{"formula": "SbAs3Se6", "sg": "P21/m", "xc": "HSE06+D3(BJ)", "calculated band gap [eV]": 0.92}